Calculated properties

AlN [P6₃mc], ordered alloy with boron at a site fraction x = 1/4 on the aluminum sublattice, wurtzite structure, neutral Al3BN4 cell of symmetry Cm, B fills whole (0001) planes, in tension along [0001], other stresses relaxed; r2SCAN (remark: the cell distorts with no load, and only one orientation of that was followed; B has broken a bond, so the cell is no longer wurtzite); shortest Al-N distance (among the unstrained crystal's neighbours, at the highest stress) 1.86 Å; longest Al-N distance (among the unstrained crystal's neighbours, at the highest stress) 2.25 Å; shortest B-N distance (among the unstrained crystal's neighbours, at the highest stress) 1.57 Å; longest B-N distance (among the unstrained crystal's neighbours, at the highest stress) 1.70 Å